Compound	System	Functional	Remark	Result
Q³ α-cristobalite SiO$_{2}$(101) surface (4.9 SiOH nm⁻²)	band of the symmetric Ru-C stretch of CH bonded to two C and Ru (mixed with the skeletal bend at Ru bonded to seven C and O; one mode per cell) at the reacting site before the step O-Ru(C5H5)(CO)2* + H2O → O-Ru(OH)(CO)2* + CpH (earlier: RuCpEt(CO)2 binds at O-H and loses Et as C2H6), 1.6 nm² cell	r2SCAN+rVV10	such values missed their lab check in r2SCAN+rVV10; less sure, as it couples to atoms that were held	harmonic normal-mode frequency 310 cm⁻¹; harmonic wavenumber with deuterium substituted for hydrogen 295 cm⁻¹
bare Ru(0001)	band of the skeletal bend at N bonded to two C, Ru and Ta (mixed with the Ta-N stretch of N bonded to two C, Ru and Ta; rock of CH3 bonded to N; the higher in wavenumber of 2 such; 2 modes per cell) at the reacting site after the step Ta(NMe2)5 → Ta(NMe2)4* + NMe2*, 1.0 nm² cell	r2SCAN+rVV10	such values missed their lab check in r2SCAN+rVV10; the product may have lower forms	intensity-weighted average harmonic wavenumber 550 cm⁻¹; harmonic wavenumber with deuterium substituted for hydrogen 477 cm⁻¹